compound & case & method & nearest surface Rh distance from adsorbate C [angstrom] & C–H bond length in the adsorbate [angstrom] & C–O bond length in the adsorbate [angstrom] & O–H bond length in the adsorbate [angstrom] \\
\hline
CHOH adsorbed on Rh(211) precovered with 9.4 CO per nm² & 1.07 nm² cell & rev-vdW-DF2 & 2.07 & 1.10 & 1.32 & 0.99 \\